Simulation summary

Compound; System; Theory; Remark; Mean bond length of Sr [Å]; Shortest bond of Sr [Å]; Effective coordination number of Sr; Largest displacement of Sr from its ideal site [Å]; Mean bond length of Zr [Å]; Shortest bond of Zr [Å]
Ruddlesden-Popper form of Sr₄Zr₃O₁₀; (001) film at +2% biaxial strain, space group P21/c; r²SCAN+rVV10; "not checked against measurements; the Ruddlesden-Popper cell can't hold tilts that may lower it"; 2.656; 2.412; 7; 0.18; 2.110; 2.062